First-principles data

| crystal | system | functional | remark | ²H quadrupole coupling constant C_Q [MHz] | EFG asymmetry parameter η |
|---|---|---|---|---|---|
| amorphous multicomponent oxide with In, Ga and Zn cations in a mole ratio of 2:3:1 | H atom (of a hydroxyl; nearest O at 0.988 and 1.89 Å; its O has Ga at 1.88 Å (which has 4 O), In at 2.15 Å (6 O)) at interstitial H (charge +1; as a hydroxyl; nearest metals Ga at 2.4 Å, In at 2.5 Å, Ga at 2.5 Å, Ga at 2.8 Å and Ga at 3.0 Å) | HSE06 on r2SCAN geometries | such values missed their lab check, which had only other elements; a learned potential made the glass; includes a lasting rearrangement of the glass | 0.224 | 0.07 |
| amorphous In-Zn oxide (In:Zn = 1:5) | H atom (neighbours Zn at 1.56 Å (which has 3 O), Zn at 1.93 Å (4 O), Zn at 2.07 Å (3 O); nearest O at 2.34 and 2.68 Å) at an O vacancy holding one H (charge -1; as H on metal; the missing O was bonded to 1 In and 3 Zn; nearest metals Zn at 1.6 Å, Zn at 1.9 Å, In at 2.1 Å, Zn at 2.5 Å and Zn at 3.1 Å) | DFT-r2SCAN | such values missed their lab check, which had only other elements; a learned potential made the glass; it may ionize in a larger cell; metals trap two of the electrons, and in HSE06 such forms are almost never as stable as charge +1 | 0.066 | 0.38 |
| amorphous In-Ga-Zn oxide (In:Ga:Zn = 5:1:6) | H atom (neighbours Zn at 1.66 Å (which has 3 O), In at 1.86 Å (5 O), Zn at 2.08 Å (3 O); nearest O at 2.43 and 2.50 Å) at an O vacancy holding two H (charge 0; as two H on metals; the missing O was bonded to 4 Zn; nearest metals Zn at 1.9 Å, Zn at 1.9 Å, Zn at 1.9 Å, Zn at 2.2 Å and Ga at 3.5 Å) | HSE06 on r2SCAN geometries | such values missed their lab check, which had only other elements; a learned potential made the glass | 0.075 | 0.25 |
| amorphous multicomponent oxide with In, Ga and Zn cations in a mole ratio of 2:1:2 | H atom (neighbours Zn at 1.58 Å (which has 4 O); nearest O at 2.61 and 2.72 Å; H at 1.68 Å) at two interstitial H from a split H2 (charge 0; as one H on metal and a hydroxyl; the metals nearest to either H are Zn at 1.6 Å, In at 2.7 Å, In at 2.8 Å, Zn at 2.8 Å and In at 3.1 Å) | DFT-r2SCAN | such values missed their lab check, which had only other elements; a learned potential made the glass | 0.068 | 0.03 |
| amorphous multicomponent oxide with In, Ga and Zn cations in a mole ratio of 1:1:2 | H atom (neighbours In at 1.73 Å (which has 5 O); nearest O at 2.55 and 2.68 Å) at an O vacancy holding two H (charge 0; as two H on metals; the missing O was bonded to 2 In and 2 Zn; nearest metals Zn at 1.8 Å, In at 2.2 Å, In at 2.4 Å, Zn at 2.6 Å and Ga at 3.3 Å) | DFT-r2SCAN | such values missed their lab check, which had only other elements; a learned potential made the glass | 0.059 | 0.04 |
| amorphous multicomponent oxide with In, Ga and Zn cations in a mole ratio of 4:1:1 | H atom (neighbours In at 1.80 Å (which has 5 O), In at 2.29 Å (4 O); nearest O at 2.74 and 2.77 Å) at an O vacancy holding one H (charge -1; as H on metal; the missing O was bonded to 4 In; nearest metals In at 1.9 Å, In at 1.9 Å, In at 2.2 Å, In at 2.7 Å and In at 3.9 Å) | DFT-r2SCAN | such values missed their lab check, which had only other elements; a learned potential made the glass; it may ionize in a larger cell; metals trap two of the electrons, and in HSE06 such forms are almost never as stable as charge +1 | 0.048 | 0.21 |
| amorphous In-Ga-Zn oxide (In:Ga:Zn = 2:1:1) | H atom (neighbours In at 1.92 Å (which has 5 O), Zn at 1.92 Å (4 O); nearest O at 2.45 and 2.80 Å) at an O vacancy holding one H (charge +1; as H on metal; the missing O was bonded to 3 In and 1 Zn; nearest metals In at 2.0 Å, Zn at 2.0 Å, In at 2.3 Å, In at 2.4 Å and Ga at 3.2 Å) | LAK on r2SCAN geometries | such values missed their lab check, which had only other elements; a learned potential made the glass | 0.045 | 0.19 |
| non-crystalline Ga₂O₃ | H atom (neighbours Ga at 1.58 Å (which has 4 O); nearest O at 2.57 and 2.62 Å; H at 2.26 Å) at an O vacancy holding two H (charge 0; as two H on metals; the missing O was bonded to 3 Ga; nearest metals Ga at 1.8 Å, Ga at 1.9 Å, Ga at 2.0 Å, Ga at 2.8 Å and Ga at 3.2 Å) | HSE06 on r2SCAN geometries | such values missed their lab check, which had only other elements; a learned potential made the glass | 0.073 | 0.05 |
| amorphous ternary oxide containing indium and gallium in a mole ratio of 1 to 5 | H atom (of a hydroxyl; nearest O at 0.986 and 1.80 Å; its O has Ga at 1.91 Å (which has 5 O), Ga at 1.96 Å (5 O)) at interstitial H (charge -1; as a hydroxyl; nearest metals Ga at 2.4 Å, Ga at 2.5 Å, Ga at 2.5 Å, Ga at 2.7 Å and Ga at 2.8 Å) | HSE06 on r2SCAN geometries | such values missed their lab check, which had only other elements; a learned potential made the glass; metals trap two of the electrons, and in HSE06 such forms are almost never as stable as charge +1 | 0.225 | 0.07 |
| amorphous multicomponent oxide with In, Ga and Zn cations in a mole ratio of 3:2:1 | H atom (neighbours Ga at 1.63 Å (which has 4 O), Zn at 2.25 Å (4 O), In at 2.42 Å (5 O); nearest O at 2.46 and 2.52 Å) at an O vacancy holding one H (charge -1; as H on metal; the missing O was bonded to 2 In, 1 Ga and 1 Zn; nearest metals Ga at 1.9 Å, Zn at 2.1 Å, In at 2.2 Å, In at 2.4 Å and In at 3.6 Å) | LAK on r2SCAN geometries | such values missed their lab check, which had only other elements; a learned potential made the glass; it may ionize in a larger cell; metals trap two of the electrons, and in HSE06 such forms are almost never as stable as charge +1 | 0.065 | 0.11 |
| amorphous ternary oxide containing indium and zinc in a mole ratio of 1 to 3 | H atom (of a hydroxyl; nearest O at 0.993 and 1.86 Å; its O has Zn at 1.99 Å (which has 4 O), Zn at 1.99 Å (3 O), Zn at 2.25 Å (4 O)) at an O vacancy holding two H (charge +2; as one H on metal and a hydroxyl; the missing O was bonded to 4 Zn; nearest metals Zn at 1.9 Å, Zn at 1.9 Å, Zn at 2.1 Å, Zn at 3.2 Å and Zn at 3.4 Å) | HSE06 on r2SCAN geometries | such values missed their lab check, which had only other elements; a learned potential made the glass | 0.216 | 0.04 |
| amorphous ternary oxide containing indium and gallium in a mole ratio of 3 to 1 | H atom (of a hydroxyl; nearest O at 0.990 and 1.70 Å; its O has In at 2.08 Å (which has 5 O), In at 2.24 Å (6 O)) at interstitial H (charge -1; as a hydroxyl; nearest metals In at 2.6 Å, In at 2.6 Å, In at 3.0 Å, In at 3.0 Å and Ga at 3.2 Å) | DFT-r2SCAN | such values missed their lab check, which had only other elements; a learned potential made the glass; it may ionize in a larger cell; metals trap two of the electrons, and in HSE06 such forms are almost never as stable as charge +1; includes a lasting rearrangement of the glass | 0.216 | 0.13 |